DFT results

When a vacancy on Si's site in 4H-SiC (4H polytype, quasi-cubic (k) Si site, charge +2) is calculated with PBEsol (partly with r²SCAN force constants) + T-matrix (remark: not checked against measurements; the defect's scattering is probably a little low; a charged defect's resonance can depend on the cell's size; the change in the bonds probably reaches beyond the atoms calculated; rough, as its electronic state depends on the k-points; a lower structure may have been missed; this charge state may not be the stable one; sensitive to a small gap between the defect's levels), the ν_res, lowest resonant scattering frequency of phonons, sharp or broad, from phase shifts is 7.3 THz.